Computed values

MnSeTe, nanosheet, 180°-twisted bilayer, Se-on-Se stacking
functional: r2SCAN+rVV10
theoretical band gap: 0.00 eV

tetragonal ZrGeO4 (I41/amd)
functional: QSGW
theoretical band gap: 7.92 eV

3R-AlCuO2
functional: r2SCAN0
theoretical band gap: 4.50 eV

rhombohedral AlScCu2O4 (R-3m), m/n superlattice, m = 1, n = 1
functional: HSE06
theoretical band gap: 3.38 eV

tetragonal GaAlFe6 (P4/mmm), m/n superlattice, m = 1, n = 1
functional: TASK
theoretical band gap: 0.00 eV

PtWSe4 (R-3m), 1 + 1 superlattice
functional: LDA
theoretical band gap: 0.00 eV

monoclinic CuPtCo (C2/m)
functional: PBEsol+DMFT
theoretical band gap: 0.00 eV

cubic Cr4VNb (F-43m), m/n superlattice, m = 1, n = 1
functional: HSE06
theoretical band gap: 0.00 eV

SiP, nanosheet
functional: r2SCAN
theoretical band gap: 1.72 eV

hexagonal LaCmCl6 (P-6)
functional: HSE06
theoretical band gap: 5.61 eV

tetragonal AuAg (P4/mmm), m/n superlattice, m = 3, n = 3
functional: WC
theoretical band gap: 0.00 eV

cubic CaSiO3 perovskite
functional: SOGGA11-X
theoretical band gap: 8.12 eV

rhombohedral GaAlB2N3Sb (R3m), m/n superlattice, m = 2, n = 2
functional: GAM
theoretical band gap: 0.00 eV

tetragonal PbCdAsP (P-4), m/n superlattice, m = 2, n = 2
functional: SG4
theoretical band gap: 0.00 eV

CsAuHgTe2 (Cmme)
functional: PBE0
theoretical band gap: 2.15 eV

hexagonal BiInMnZr3Hf3 (P-6), m/n superlattice, m = 1, n = 1
functional: r2SCAN
theoretical band gap: 0.00 eV